First-principles data

formula  symmetry  functional  atomic volume [Å3/atom]
CoRhW2  I4/mmm  MACE-MPA-0 (machine-learned potential)  14